Compound  System  Theory  Remark  Result
aqueous cleavage of the Si-O bond of Si((CH2)3NH2)(OH)2-OSiH3 (a cluster model of a low-k film or a silane's monolayer) by HF2⁻  extra explicit waters: 3, etchant: 1 M, mechanism: associative  r2SCAN-D4/SMD//B3LYP-D4  this method missed its lab check; the change with temperature is unreliable  log10 of the Eyring rate constant per bond (s⁻¹) at 80 °C and 1 M etchant 4.9
aqueous cleavage of the Si-H bond of Si(OSiH3)3-H (a cluster model of silicon's native oxide) by OH⁻ with N(CH3)4⁺  explicit solvation by 3 extra waters, 1 molar etchant in preassociated form, associative channel  PBE0-D3(BJ)/SMD//B3LYP-D4  this method missed its lab check; the change with temperature is unreliable  log10 of the pseudo-first-order Eyring rate constant per bond in s⁻¹ at 80 °C and 1 mol/L preassociated etchant 3.7
the aqueous cleavage of the Al-N bond of [Al(OH)3-NH2]⁻ (a cluster model of AlN in an alkali) by F⁻  3 further explicit waters, etchant at 1 mol/L, a path on which the metal first binds the new group  LC-ωPBE-D3(BJ)/SMD//B3LYP-D4  this method missed its lab check; the change with temperature is unreliable; continuum solvation is poor at so high a charge; the metal has fewer neighbors than in many solids, so may react far more easily than its film; the metal may hold too few waters; ωB97M-V's barriers on metals are below measured ones  log10 of the Eyring rate constant per bond (s⁻¹) at 80 °C and 1 M etchant 5.6
ethylenediamine-assisted hydrolysis of the Si–O bond in Si(OSiH3)2(OH)-OSiH3 (SiO2 cluster model) in aqueous solution  extra explicit waters: 3, etchant: 1 M, mechanism: associative  ωB97M-V/C-PCM//B3LYP-D4  this method missed its lab check; the change with temperature is unreliable  log10 of the Eyring rate constant per bond (s⁻¹) at 80 °C and 1 M etchant 3.3
reaction of the OH⁻ anion with Si(OSiH3)2Cl–OSiH3 (model compound for SiO2) that cleaves the Si–O linkage in water  extra explicit waters: 3, etchant: 1 M, mechanism: associative  PBE0-D3(BJ)/SMD//B3LYP-D4  this method missed its lab check; the change with temperature is unreliable  log10 of the Eyring rate constant per bond (s⁻¹) at 80 °C and 1 M etchant 1.3
aqueous cleavage of the Si-N bond of Si(OH)2-NH in the ring Si(OH)2NH(SiH2NH) (a cluster model of silicon nitride) by HF with H3O⁺  explicit solvation by 3 extra waters, 1 molar etchant in preassociated form, associative channel  LC-ωPBE-D3(BJ)/SMD//B3LYP-D4  this method missed its lab check; the change with temperature is unreliable; ωB97M-V's Si-N barriers are far below those from measured etch rates  log10 of the pseudo-first-order Eyring rate constant per bond in s⁻¹ at 80 °C and 1 mol/L preassociated etchant 10.5
the aqueous cleavage of the Si-C bond of Si(OH)3-CH(SiH3)2 (a cluster model of SiC or SiCO) by acid hydrolysis with H3O⁺  3 further explicit waters, etchant at 1 mol/L, dissociative path  PBE0-D3(BJ)/SMD//B3LYP-D4  this method missed its lab check; the change with temperature is unreliable; probably too high, as the hydronium must stay beside the bond  log10 of the Eyring rate constant per bond (s⁻¹) at 80 °C and 1 M etchant -13.7; log10 of the Eyring rate constant per bond (s⁻¹) at 160 °C and 1 M etchant -10.7
Si–C bond cleavage by aqueous OH⁻ in the low-k organosilicate cluster model Si(CH3)3-CH3  extra explicit H2O: 3, etchant: 1 mol/L, pathway: direct, no adduct  DLPNO-CCSD(T)/CBS//B3LYP-D4 plus ωB97M-V/SMD solvation  this method missed its lab check; the change with temperature is unreliable; B3LYP-D4 and ωB97M-V disagree, so the saddle may be misplaced  log10 of the Eyring rate constant per bond (s⁻¹) at 80 °C and 1 M etchant -14.8
attack by two HF(aq) on the SiN_x model cluster Si(NHSiH3)2F-NHSiH3 with rupture of the Si–N bond  explicit solvation by 3 extra waters, 1 molar etchant in preassociated form, associative channel  r2SCAN-D4/SMD//B3LYP-D4  this method missed its lab check; the change with temperature is unreliable; ωB97M-V's Si-N barriers are far below those from measured etch rates  log10 of the pseudo-first-order Eyring rate constant per bond in s⁻¹ at 80 °C and 1 mol/L preassociated etchant 5.2
the aqueous cleavage of the Si-O bond of Si(OH)2F-OSiH3 (a cluster model of SiO2) by water (helped by H2PO4⁻)  3 further explicit waters, etchant at 1 mol/L, associative path  ωB97M-V/C-PCM//B3LYP-D4  this method missed its lab check; the change with temperature is unreliable  log10 of the Eyring rate constant per bond (s⁻¹) at 80 °C and 1 M etchant 4.2; log10 of the Eyring rate constant per bond (s⁻¹) at 160 °C and 1 M etchant 3.9
aqueous cleavage of the Ge-Ge bond of GeH2(GeH3)-GeH3 (a cluster model of germanium) by HF with H3O⁺  1 M pre-complexed etchant, +3 explicit H2O, direct reaction, no adduct formed  LC-ωPBE-D3(BJ)/SMD//B3LYP-D4  this method missed its lab check; the change with temperature is unreliable; ωB97M-V's barriers for Ge and SiGe are far above those from measured etch rates  log10 of the pseudo-first-order Eyring rate constant per bond in s⁻¹ at 80 °C and 1 mol/L preassociated etchant -16.4
Si–N bond scission in Si(NH2)3-NHCH3, a molecular model of SiCN, via acidic hydrolysis with H3O⁺ in water  extra explicit waters: 3, etchant: 1 M, mechanism: associative  LC-ωPBE-D3(BJ)/SMD//B3LYP-D4  this method missed its lab check; the change with temperature is unreliable; probably overstates the barrier, as another protonated group would leave first; ωB97M-V's Si-N barriers are far below those from measured etch rates  log10 of the Eyring rate constant per bond (s⁻¹) at 80 °C and 1 M etchant 6.2; log10 of the Eyring rate constant per bond (s⁻¹) at 160 °C and 1 M etchant 7.6